[r2SCAN] Sn2TeS (Pmn21): dimensionless Fröhlich parameter α (electrons) = 0.44, Fröhlich polaron binding energy for electrons = 10.2 meV, Fröhlich polaron mass for electrons = 0.326 m0, dimensionless Fröhlich parameter α (holes) = 0.41, Fröhlich polaron binding energy for holes = 9.5 meV, hole large-polaron effective mass = 0.246 m0
[r2SCAN+rVV10] SrBeI4 (I41/a): r2SCAN-BTE κ_l ∥ a at 300 K = 0.84 W/(m·K), b-axis lattice thermal conductivity at 300 K from the Boltzmann transport equation with r2SCAN = 0.84 W/(m·K), c-axis phonon thermal conductivity κ_ph at T = 300 K (Boltzmann transport equation, r²SCAN meta-GGA) = 0.42 W/(m·K), mean free path above which phonons carry half of the heat at 300 K (Boltzmann transport, r²SCAN) = 6.1 nm, κ_L (avg., isotopically pure, 300 K, r2SCAN-BTE) = 0.70 W/(m·K), four-phonon (4ph) share of scattering among the phonons responsible for heat transport at 300 K from the Peierls–Boltzmann equation in r2SCAN = 10.5 %